Computed values

Q: What does hybrid DFT (HSE06) give for BiSbS2O2 (space group Cmcm, #63)?
A: The ΔE_f is -0.68 eV atom⁻¹.

Q: What does DFT (PBEsol) give for Ti3GaC (titanium gallium carbide) (space group Pm-3m, #221)?
A: The ΔE_f is -0.70 eV atom⁻¹.

Q: What does AM05 give for Hg5Se4Te (space group R3m) (remark: doubtful: it includes the strain energy of another functional's geometry)?
A: The ΔE_f is -0.21 eV atom⁻¹.

Task: estimate the DFT (PBEsol) result for intermetallic ScRhNi2 (space group P4/mmm, #123).
Answer: ΔE_f -0.47 eV atom⁻¹

Q: What does hybrid DFT (HSE06) give for intermetallic Pd2CuAl4 (space group P4/mmm, #123) (remark: doubtful: it includes the strain energy of another functional's geometry)?
A: The ΔE_f is -0.69 eV atom⁻¹.

Q: What does PET-MAD-S 1.6 (machine-learned potential) give for In6Sb3Te2Se (space group C2/m)?
A: The ΔE_f is -0.28 eV atom⁻¹.

Q: What does SCAN give for Cu3Au-type Ir3Ti?
A: The ΔE_f is -0.88 eV atom⁻¹.

Q: What does PET-OMat-S+D3(BJ) (machine-learned potential) give for CuC4N3 (space group Ima2, #46)?
A: The ΔE_f is 0.35 eV atom⁻¹.